{"formula": "TiS5", "sg": "Cmcm", "xc": "r2SCAN+rVV10", "volume-normalized absorption cross section of a small nanosphere in water (400–700 nm) [μm²/μm³]": 11, "volume-normalized absorption cross section of a small nanosphere in water (700–1350 nm) [μm²/μm³]": 2.8}
{"formula": "TlCdCo2Cl8", "sg": "P-1", "xc": "r2SCAN+U+rVV10", "Tl 6s orbital occupancy per atom": 2.0, "barycentre of the filled part of the Tl 6s band referenced to the valence band edge E_v [eV]": -3.09, "Tl 6p orbital occupancy per atom": 0.7, "Cd 4d orbital occupancy per atom": 10, "barycentre of the filled part of the Cd 4d band referenced to the valence band edge E_v [eV]": -7.02, "Co 3d orbital occupancy per atom": 7.1}
{"formula": "Sc3Ni2IrAl3", "sg": "P-62m", "xc": "DFT-r2SCAN", "Al 3p orbital occupancy per atom": 2.4, "Al 3p-band center vs. E_F (occupied states) [eV]": -3.15}
{"formula": "Zr5Co4Ru", "sg": "P4/mmm", "xc": "DFT-r2SCAN", "optical dielectric constant (real part, 633 nm)": 8.1, "ε″(633 nm)": 17}